Formula  Space group  Method  Remark  Mixing enthalpy with respect to Imm2 In$_3$P$_2$As and Imm2 In$_3$P$_2$Sb [meV per atom]
In$_6$P$_4$SbAs  Cm  HSEsol  doubtful: it includes the strain energy of another functional's geometry  3.879